Calculated properties

Rh4Pt5Cu (P4/mmm, No. 123) / DFT-r2SCAN / ⟨V_Bader⟩(Rh) 13.5 Å3 / ⟨V_Bader⟩(Pt) 15.9 Å3 / ⟨V_Bader⟩(Cu) 10.2 Å3
perovskite-type GdRh3B / DFT-r2SCAN / rigidity modulus 89.3 GPa / Young's modulus E 232 GPa / Poisson ratio (ν) 0.30 / mass per unit volume 10.7 g/cm3 / bulk modulus −V(∂P/∂V) 192 GPa / universal anisotropy index A^U 0.27
Sc3AlC4 (Immm, No. 71) / DFT-r2SCAN / ΔH_f -0.57 eV atom⁻¹
BaNi2Ge (Pmmn, No. 59) / DFT-r2SCAN / mean atomic volume 20.5 Å^3/atom
Sr2Zn2O2SeS (P3m1) / DFT-r2SCAN / 3p orbital population per S atom (occupied states) 5.3 / centroid of the occupied S 3p PDOS (E_VBM = 0) -2.39 eV
Ag6ZnGa2 (C2/m, No. 12) / DFT-r2SCAN / ΔH_f 0.02 eV atom⁻¹
ScReGe2 (Pbam, No. 55) / DFT-r2SCAN / avg. Bader charge (Sc) 1.54 e / avg. Bader charge (Re) -0.49 e / avg. Bader charge (Ge) -0.53 e
Nb2Pd2Pt (Immm, No. 71) / DFT-r2SCAN / stiffness coefficient c11 409 GPa / stiffness coefficient c12 169 GPa / stiffness coefficient c13 107 GPa / stiffness coefficient c22 348 GPa / stiffness coefficient c23 196 GPa / stiffness coefficient c33 351 GPa